| Formula | Space group | Functional | Remark | Energy of formation [eV/atom] |
|---|---|---|---|---|
| SrNbO3 | I4/mcm | SevenNet-0 (machine-learned potential) | - | -2.79 |
| AuCuZnAl | P4mm | GGA-PBEsol | - | -0.22 |
| Ba<sub>3</sub>Mg<sub>2</sub>Zn | P4/mmm, tetragonal | r²SCAN | - | -0.08 |
| LiAg2Cu2 | Cmcm | r²SCAN | - | -0.03 |
| Ta<sub>3</sub>In<sub>3</sub>Al<sub>2</sub> | P-62m, hexagonal | optB88-vdW | doubtful: it includes the strain energy of another functional's geometry | 0.19 |
| LiZnGe | F-43m, cubic | rev-vdW-DF2 | - | 0.07 |
| Mg2GeSi | Amm2 | r²SCAN-L | - | -0.01 |
| Cs<sub>2</sub>K<sub>2</sub>Cu<sub>3</sub>Ag | Pmm2, orthorhombic | AM05 | - | 0.38 |